Calculated properties

rubidium calcium hydride (space group Pm$\bar{3}$m), +1.6% (001) biaxial strain
functional: hybrid DFT (HSE06)
remark: doubtful
average electron effective mass: 0.49 m₀